{"formula": "ZnMg₂O₃", "sg": "Immm", "xc": "GGA-PBE", "formation energy from the elements [eV atom⁻¹]": -2.22}
{"formula": "Al₄Y₃LaO₁₂", "sg": "Im-3m", "xc": "r2SCAN+D3(BJ)-ATM", "formation energy from the elements [eV atom⁻¹]": -3.59}
{"formula": "Al₄BSb₃As₂", "sg": "Cm", "xc": "PBE+D4", "remark": "doubtful: it includes the strain energy of another functional's geometry", "formation energy from the elements [eV atom⁻¹]": -0.04}
{"formula": "GeCrTe₃", "case": "2D sheet", "xc": "revTPSS", "remark": "doubtful: it includes the strain energy of another functional's geometry", "formation energy from the elements [eV atom⁻¹]": -0.17}